Computed values

Within r2SCAN, the P 2p core level of In7GaP8 in F-43m, no. 216 (reference: CoP, in space group 62) is found to have a core-level binding energy referenced to the VBM of 127.67 eV, a ΔBE of -1.83 eV, a ΔBE (initial-state contribution) of -2.16 eV and a screening contribution to the core-level shift of 0.33 eV.
HfTi2Ni2Pd2As4 in Pm, no. 6 was studied in HSE06+SOC, where its intrinsic Seebeck coefficient at room temperature with DOS scattering equals -4 μV K⁻¹, its intrinsic Seebeck coefficient at 600 K with DOS scattering equals 1 μV K⁻¹ and its intrinsic Seebeck coefficient at 900 K with DOS scattering equals 12 μV K⁻¹.
CaY4S7 in Cm, no. 8 was studied in r2SCAN, where its wavenumber of the highest-lying longitudinal polar phonon equals 363 1/cm.
Within r2SCAN+rVV10 and r2SCAN, Ag6TaNbS8 in P-4m2 is found to have a largest longitudinal component of the piezoelectric stress tensor in any direction of 0.03 C/m², a piezoelectric coefficient d33 maximized over crystal orientation of 2.8 pC/N, a max. shear d coefficient of 4.9 pC/N, a magnitude of the hydrostatic piezoelectric strain constant of 0.0 pC/N, a maximum longitudinal piezoelectric voltage coefficient g33* of 62.3 mV m/N and a maximum piezoelectric coupling k² for the thickness mode of 0.1 %.
RbVF4 in Cmmm, no. 65 was studied in r2SCAN+U, where its E_form equals -3.19 eV/atom.
Within r2SCAN, Sr4LaO(BO3)3 in Cm, no. 8 is found to have a high-frequency edge of the phonon DOS of 1327 1/cm, a highest Γ-point LO phonon wavenumber of 1323 1/cm, a mean phonon frequency of 429 1/cm, an equivalent Debye temperature for the first phonon frequency moment of 822 K, a largest frequency gap in the phonon band structure of 276 1/cm and a zero-point energy correction of 79.7 meV/atom.
BaSnN2 in I-42d, no. 122 was studied in r2SCAN, where its clamped-ion dielectric permittivity ε(∞) equals 6.25, its ionic contribution to the dielectric constant equals 11.7, its refractive index (RI) equals 2.50, its optical birefringence equals 0.145, its electronic zero-frequency reflectivity R(0) equals 0.184 and its electronic polarizability equals 11.3 Å³ per formula unit.
Within r2SCAN, Ba3Ga2SnO8 in P-3m1, no. 164 (remark: has imaginary modes) is found to have a phonon ω_min (imaginary modes negative) of -95 1/cm, a high-frequency edge of the phonon DOS of 821 1/cm and a highest Γ-point LO phonon wavenumber of 821 1/cm.